Calculated properties

At the r2SCAN+U level, Sr3MnSb2O9 (space group P-3m1) shows a minimum Sb–O interatomic distance of 1.93 Å, a minimum Mn–O interatomic distance of 2.09 Å and a minimum Sr–O interatomic distance of 2.81 Å.

According to r2SCAN meta-GGA, MnB4 (space group Immm) has a B–B nearest-neighbor distance of 1.70 Å and a minimum Mn–B interatomic distance of 2.05 Å.

At the r2SCAN+rVV10 level, FGaTe (space group Pm, No. 6) shows a minimum Ga–F interatomic distance of 1.79 Å and a minimum Ga–Te interatomic distance of 2.61 Å.

At the r2SCAN+rVV10 level, AgTaTe4 (space group P-1) shows a minimum Ag–Te interatomic distance of 2.76 Å and a minimum Ta–Te interatomic distance of 2.85 Å.